DFT results

At the r2SCAN level, AcPtGeO6 (P312) shows an atomic volume of 14 Å^3/atom.
At the r2SCAN level, YFeB14 (Imma) shows an atomic volume of 8 Å^3/atom.